Calculated properties

According to r2SCAN, cubic Ir3Ga7 in Im-3m, No. 229 has a mean net atomic charge of Ir from Bader analysis of -1.32 e and a mean net atomic charge of Ga from Bader analysis of 0.57 e.
According to r2SCAN, tetragonal MnRh5Ir2 in I4/mmm, No. 139 has a mean net atomic charge of Mn from Bader analysis of 0.89 e, a mean net atomic charge of Rh from Bader analysis of -0.15 e and a mean net atomic charge of Ir from Bader analysis of -0.08 e.
At the r2SCAN level, Y3ZrN4 in Cmmm shows a mean net atomic charge of Y from Bader analysis of 1.89 e, a mean net atomic charge of Zr from Bader analysis of 2.17 e and a mean net atomic charge of N from Bader analysis of -1.96 e.
According to r2SCAN+rVV10, monoclinic C8H10N16O5 in C2/c, No. 15 has a mean net atomic charge of C from Bader analysis of 0.84 e, a mean net atomic charge of H from Bader analysis of 0.54 e, a mean net atomic charge of O from Bader analysis of -0.66 e and a mean net atomic charge of N from Bader analysis of -0.55 e.
At the r2SCAN level, LaIr2Ge in I41/amd shows a mean net atomic charge of La from Bader analysis of 1.65 e, a mean net atomic charge of Ir from Bader analysis of -0.97 e and a mean net atomic charge of Ge from Bader analysis of 0.28 e.
According to r2SCAN+rVV10, monoclinic BiSbAs in C2/m, No. 12 has a mean net atomic charge of Bi from Bader analysis of 0.39 e, a mean net atomic charge of Sb from Bader analysis of 0.09 e and a mean net atomic charge of As from Bader analysis of -0.48 e.
At the r2SCAN+U level, triclinic ordered Ba0.5Ca0.5CoF4 in P-1, No. 2 shows a mean net atomic charge of Ba from Bader analysis of 1.74 e, a mean net atomic charge of Ca from Bader analysis of 1.70 e, a mean net atomic charge of Co from Bader analysis of 1.54 e and a mean net atomic charge of F from Bader analysis of -0.81 e.
At the r2SCAN+rVV10 level, monoclinic RbYCuBr5 in C2/c, No. 15 shows a mean net atomic charge of Rb from Bader analysis of 0.86 e, a mean net atomic charge of Y from Bader analysis of 2.08 e, a mean net atomic charge of Cu from Bader analysis of 0.57 e and a mean net atomic charge of Br from Bader analysis of -0.70 e.
According to r2SCAN+rVV10, rhombohedral K3Sc3NpS8 in R-3m, No. 166 has a mean net atomic charge of K from Bader analysis of 0.81 e, a mean net atomic charge of Sc from Bader analysis of 1.89 e, a mean net atomic charge of Np from Bader analysis of 2.02 e and a mean net atomic charge of S from Bader analysis of -1.27 e.
According to r2SCAN, hexagonal Ba5Re3O15Br in P63cm, No. 185 has a mean net atomic charge of Ba from Bader analysis of 1.67 e, a mean net atomic charge of Re from Bader analysis of 2.97 e, a mean net atomic charge of O from Bader analysis of -1.10 e and a mean net atomic charge of Br from Bader analysis of -0.79 e.
At the r2SCAN level, RbPO3 in P21/c shows a mean net atomic charge of Rb from Bader analysis of 0.91 e, a mean net atomic charge of P from Bader analysis of 3.84 e and a mean net atomic charge of O from Bader analysis of -1.58 e.
According to r2SCAN, monoclinic CeCrOS2 in C2/m, No. 12 has a mean net atomic charge of Ce from Bader analysis of 2.04 e, a mean net atomic charge of Cr from Bader analysis of 1.46 e, a mean net atomic charge of O from Bader analysis of -1.29 e and a mean net atomic charge of S from Bader analysis of -1.10 e.
At the r2SCAN+U level, trigonal ZnSnVF6 in P-31c, No. 163 shows a mean net atomic charge of Zn from Bader analysis of 1.51 e, a mean net atomic charge of Sn from Bader analysis of 1.71 e, a mean net atomic charge of V from Bader analysis of 1.61 e and a mean net atomic charge of F from Bader analysis of -0.81 e.
At the r2SCAN level, tetragonal Ag2Au9Ga in P4/mmm, No. 123 shows a mean net atomic charge of Ag from Bader analysis of 0.29 e, a mean net atomic charge of Au from Bader analysis of -0.15 e and a mean net atomic charge of Ga from Bader analysis of 0.73 e.
At the r2SCAN level, orthorhombic La2YMg3Ir2Pt in Amm2, No. 38 shows a mean net atomic charge of La from Bader analysis of 1.32 e, a mean net atomic charge of Y from Bader analysis of 1.65 e, a mean net atomic charge of Mg from Bader analysis of 1.43 e, a mean net atomic charge of Ir from Bader analysis of -2.62 e and a mean net atomic charge of Pt from Bader analysis of -3.34 e.
At the r2SCAN+rVV10 level, CsCeSiSe4 in P212121 shows a mean net atomic charge of Cs from Bader analysis of 0.82 e, a mean net atomic charge of Ce from Bader analysis of 1.84 e, a mean net atomic charge of Si from Bader analysis of 2.25 e and a mean net atomic charge of Se from Bader analysis of -1.23 e.
At the r2SCAN+rVV10 level, rhombohedral SnBiAs2 in R-3m, No. 166 shows a mean net atomic charge of Sn from Bader analysis of 0.75 e, a mean net atomic charge of Bi from Bader analysis of 0.65 e and a mean net atomic charge of As from Bader analysis of -0.70 e.
At the r2SCAN level, orthorhombic Li5Pd6Sn in Cmmm, No. 65 shows a mean net atomic charge of Li from Bader analysis of 0.85 e, a mean net atomic charge of Pd from Bader analysis of -0.81 e and a mean net atomic charge of Sn from Bader analysis of 0.63 e.
According to r2SCAN, triclinic KTlF3 in P-1, No. 2 has a mean net atomic charge of K from Bader analysis of 0.90 e, a mean net atomic charge of Tl from Bader analysis of 1.39 e and a mean net atomic charge of F from Bader analysis of -0.77 e.
According to r2SCAN, FeCo in Imma has a mean net atomic charge of Fe from Bader analysis of 0.19 e and a mean net atomic charge of Co from Bader analysis of -0.19 e.
At the r2SCAN level, YSc5Se6 in C2/m shows a mean net atomic charge of Y from Bader analysis of 1.69 e, a mean net atomic charge of Sc from Bader analysis of 1.57 e and a mean net atomic charge of Se from Bader analysis of -1.59 e.
At the r2SCAN level, monoclinic Sc6P2O in P21/c, No. 14 shows a mean net atomic charge of Sc from Bader analysis of 1.04 e, a mean net atomic charge of P from Bader analysis of -2.34 e and a mean net atomic charge of O from Bader analysis of -1.53 e.
At the r2SCAN+rVV10 level, CePdBi in F-43m shows a mean net atomic charge of Ce from Bader analysis of 1.50 e, a mean net atomic charge of Pd from Bader analysis of -0.88 e and a mean net atomic charge of Bi from Bader analysis of -0.63 e.
At the r2SCAN level, tetragonal ScHfIrAu in P4mm, No. 99 shows a mean net atomic charge of Sc from Bader analysis of 1.63 e, a mean net atomic charge of Hf from Bader analysis of 1.73 e, a mean net atomic charge of Ir from Bader analysis of -1.89 e and a mean net atomic charge of Au from Bader analysis of -1.47 e.
According to r2SCAN, Nb3Cr8Al in P3m1 has a mean net atomic charge of Nb from Bader analysis of 0.76 e, a mean net atomic charge of Cr from Bader analysis of -0.40 e and a mean net atomic charge of Al from Bader analysis of 0.89 e.
According to r2SCAN+rVV10, triclinic C9H4Cl3IO in P-1, No. 2 has a mean net atomic charge of C from Bader analysis of 0.11 e, a mean net atomic charge of H from Bader analysis of 0.11 e, a mean net atomic charge of O from Bader analysis of -1.13 e, a mean net atomic charge of I from Bader analysis of 0.42 e and a mean net atomic charge of Cl from Bader analysis of -0.23 e.
According to r2SCAN+U, rhombohedral La2MgNiO6 in R-3, No. 148 has a mean net atomic charge of La from Bader analysis of 2.15 e, a mean net atomic charge of Mg from Bader analysis of 1.75 e, a mean net atomic charge of Ni from Bader analysis of 1.56 e and a mean net atomic charge of O from Bader analysis of -1.27 e.
According to r2SCAN+U, monoclinic LiCrW2O8 in C2/c, No. 15 has a mean net atomic charge of Li from Bader analysis of 0.92 e, a mean net atomic charge of Cr from Bader analysis of 1.97 e, a mean net atomic charge of W from Bader analysis of 3.19 e and a mean net atomic charge of O from Bader analysis of -1.16 e.
According to r2SCAN+rVV10, monoclinic KGe2Cl6 in C2/m, No. 12 has a mean net atomic charge of K from Bader analysis of 0.87 e, a mean net atomic charge of Ge from Bader analysis of 1.31 e and a mean net atomic charge of Cl from Bader analysis of -0.58 e.
At the r2SCAN+U+rVV10 level, monoclinic RbMgNiCl6 in C2, No. 5 shows a mean net atomic charge of Rb from Bader analysis of 0.89 e, a mean net atomic charge of Mg from Bader analysis of 1.74 e, a mean net atomic charge of Ni from Bader analysis of 1.19 e and a mean net atomic charge of Cl from Bader analysis of -0.64 e.
At the r2SCAN level, hexagonal Zr3NiPtAuZn3 in P-6, No. 174 shows a mean net atomic charge of Zr from Bader analysis of 1.66 e, a mean net atomic charge of Ni from Bader analysis of -1.39 e, a mean net atomic charge of Pt from Bader analysis of -1.92 e, a mean net atomic charge of Au from Bader analysis of -1.32 e and a mean net atomic charge of Zn from Bader analysis of -0.12 e.
At the r2SCAN level, cubic Ti2VW in F-43m, No. 216 shows a mean net atomic charge of Ti from Bader analysis of 0.95 e, a mean net atomic charge of V from Bader analysis of 0.31 e and a mean net atomic charge of W from Bader analysis of -2.21 e.